Calculated properties

FeCrCl4 in Cm, +2.4% biaxial strain in the (001) plane
functional: PBE
net magnetization: 1.31 μB per atom

β-cupric pyrophosphate in C2/m
functional: PBE+U+D3(BJ)
remark: not the ground state
net magnetization: 0.18 μB per atom

RhMnB2P2 in Pm
functional: optB88-vdW
net magnetization: 0.32 μB per atom

MnPbSnO5 in C2/m
functional: PBE+U
net magnetization: 0.38 μB per atom